Computed values

compound, theory, r(C···H) of the scissile bond in the transition structure [angstrom], "transition-state imaginary-mode wavenumber with immobile slab atoms, sign dropped [cm^-1]", net Bader charge of the adsorbate at the transition state [e], "ZPE correction to E_a,fwd [eV]"
surface reaction C2H2_ads → CHC_ads + H_ads on single-crystal Rh(111), rev-vdW-DF2, 1.61, 888, -0.44, -0.17
the reaction CH3CHNCH3* → CH3CNCH3* + H* on Ru(10-11), rev-vdW-DF2, 1.48, 652, -0.51, -0.07
surface reaction CHOH_ads → COH_ads + H_ads on single-crystal Mo(110), rev-vdW-DF2, 1.39, 389, -0.82, -0.11
surface reaction CH2NCH_ads → CH2NC_ads + H_ads on NiSi(010) terminated by both Ni and Si atoms (axis convention b < a < c), rev-vdW-DF2, 1.87, 571, -2.04, -0.15
the reaction cyclo[CH2CH2CH2CH2CHCH]* → cyclo[CH2CH2CH2CHCHCH]* + H* on Ir(211), rev-vdW-DF2, 1.35, 299, 0.04, -0.08
dissociation of adsorbed CH3C into adsorbed CH2C and an adsorbed H atom on Si-terminated IrSi(011) (axes b < a < c), rev-vdW-DF2, 1.50, 838, -0.86, -0.13
surface step CH2CH(ads) → C2H2(ads) + H(ads) on CsCl-structured RuSi(110) with mixed Ru/Si termination, rev-vdW-DF2, 1.63, 626, -0.98, -0.11
reaction ScCp2Cl* → Sc(cyclo[CCHCHCHCH])CpCl* + H* on Al/Sc-terminated Al3Sc(111), rev-vdW-DF2, 1.34, 711, -1.00, -0.21